When an aluminum–nitrogen divacancy (V_Al–V_N) in wurtzite aluminum nitride (charge +3, spin 3/2, about Cs symmetry, nucleus: Al with 4 N at 1.87 to 1.89 Å, 1.89 Å from the atom with the most spin, mean of 2 alike, the higher in isotropic coupling's size of 2 such) is calculated with DD-PBE0 on HSE06 geometries (remark: a state with opposed spins is lower; the ground state is unsure), the ²⁷Al quadrupolar coupling constant is 4.16 MHz and the local spin population from Voronoi analysis is 0.000 electrons.
When the elementary step CH3CH* → CH2CH* + H* on Si-terminated MoSi2(10-11) (hexagonal phase) is calculated with rev-vdW-DF2 (remark: this method missed its lab check), the energy barrier for the surface reaction from the adsorbed initial state is 0.87 eV.
We ran scalar-relativistic LDA on an isolated Ca⁰–Pb⁰ atom pair (lowest electronic state found, relative to the separate atoms) (remark: not checked against measurements; lacks spin-orbit coupling, which matters here) and found that its V(r = 1 Å) is 189.2 eV, its V(r = 1.1 Å) is 127.0 eV, its V(r = 1.2 Å) is 86.36 eV, its V(r = 1.3 Å) is 58.99 eV, its V(r = 1.4 Å) is 40.32 eV and its V(r = 1.5 Å) is 27.51 eV.
When wurtzite Al0.83Sc0.17N with Y on 8.33% of the cation sites (stress-free, one quasi-random Al36Sc8Y4N48 cell, lowest unconstrained path found for polarization reversal in 48 formula units) is calculated with DFT-PBEsol (remark: not checked against measurements), the switching barrier E_b is 61.4 meV per formula unit.
We ran rev-vdW-DF2 on CH2CH adsorbed on the Ru(10-11) surface (remark: this method missed its lab check) and found that its formation energy w.r.t. CH4(g) + H2(g) is 1.10 eV.
When a Ti-on-In substitution (Ti_In) in ZB indium phosphide (charge +1, no free-carrier scattering) is calculated with PBEsol (partly with r2SCAN force constants) + T-matrix and Boltzmann transport (remark: the same calculation in r2SCAN missed its lab check on dopants that give free carriers; the defect's scattering is probably a little low), the defect concentration n_d that lowers κ_L by 10% at 300 K is 4.5e+18 per cm³ and the defect concentration n_d that lowers κ_L by 50% at 300 K is 6.2e+19 per cm³.
When MoO2Cl2 adsorbed on a full inhibitor layer of 3-hexyne (bound by hexyne + H* → C6H11*; 2.7 per nm²) on a-TiO2 with a surface OH coverage of 4.1 per nm² (1.46 nm² cell, gas at 10 Pa) is calculated with transition-state theory on HSE06-D3(BJ)//r2SCAN+rVV10 (remark: not checked against measurements; one patch of a glass that a learned potential made; with estimated vibrations), the log10 θ_eq of the intact molecule at 400 °C, neglecting reactions is -7.3.
We ran DFT-PBEsol on the Al adatom on Al/Au-terminated fluorite AuAl2(110) (ideal cut) (remark: the same calculation in r2SCAN missed its lab check on pure metals' adatoms; this ideal face wouldn't be stable in equilibrium) and found that its migration energy E_m for motion along [-110] is 0.67 eV and its barrier height for migration crosswise to [-110] is 1.32 eV.
We ran HSE06 ΔSCF on r2SCAN+rVV10 geometries on a surface Si atom (bonded to 3 Si, and to Ti of the adsorbate; 0.1 Å below the adsorbate-free surface's top heavy atom; one of 2 alike) beside reacted TiBr4 (split into Br3Ti (on Si) and Br (on Si)) on bare Si(100) p(2×2) surface with tilted dimers (coverage 0.85 per nm²) (remark: its lab check passed, but had no case like this; other products may be lower) and found that its Si 2p3/2 core-electron binding energy (CEBE) from the adsorbate-free substrate's vacuum level on a scale anchored to one measured line is 104.17 eV and its Si 2p3/2 chemical shift referenced to the substrate's own Si 2p3/2 line is -0.12 eV.
We ran rev-vdW-DF2 on cyclo[CH2CH2CH2CH2CH2CH2CHCH]* on Si-terminated IrSi(011) (lattice axes b < a < c) and found that its nearest surface Ir distance from adsorbate C is 2.22 angstrom, its nearest surface Si distance from adsorbate C is 1.90 angstrom and its longest intra-adsorbate C-C bond length is 1.54 angstrom.
When NH3 adsorbed on the clean, buckled-dimer Ge(100)-p(2×2) surface (coverage 0.78 per nm², intact) is calculated with HSE06-D3//r2SCAN+rVV10 (remark: the same calculation in r2SCAN+rVV10 missed its lab check), the E_slab+ads − E_slab − E_ads,free is -1.20 eV.
We ran DFT-r2SCAN on monoclinic ZrO2 (P21/c) alloyed with Lu and Ta at 12.5% and 12.5% of the metal sites, respectively (stress-free, one quasi-random Zr24Lu4Ta4O64 cell) (remark: not checked against measurements) and found that its relative energy with respect to the ferroelectric Pca2_1 phase is -39.8 meV per formula unit.